Simulation summary

1. free-standing rutile (P42/mnm) TiO$_{2}$(001) slab with 10 cation layers, double-sided adsorption, 8 H$_{2}$O per side per (2×2) cell of 84 Å²: one-shot HSE06 on r²SCAN+rVV10 orbitals and geometries (remark: not checked against measurements; sensitive to the arrangement of H; one-shot gaps come out too wide in this compound; the k-mesh can miss a band edge) electron affinity (mean of both faces) 2.83 eV, computed band gap (counting any surface states) 4.02 eV
2. Σ99(557)[1$\bar{1}$0] symmetric tilt GB in fcc Au: r²SCAN (remark: a lower structure may exist; may depend on the cell's size) radius of the largest interstitial hole, to the nearest nucleus 2.24 Å